- Rb₂UOS₃ [Immm, no. 71]: r2SCAN+rVV10 volume per atom 26.7 Å³/atom
- MnInBr₂Cl [P2₁/m, no. 11]: r2SCAN+U+rVV10 enthalpy of formation -1.12 eV per atom
- VBr₄F₆ [P2₁/c, no. 14]: r2SCAN+rVV10 minimum V–F interatomic distance 1.76 angstrom, Br–Br nearest-neighbor distance 2.26 angstrom
- RbPbI₂F [P4/mmm, no. 123]: HSE06 theoretical Eg^dir 2.12 eV, theoretical band gap in the presence of spin-orbit coupling 1.05 eV, theoretical Eg^dir (with SOC) 1.05 eV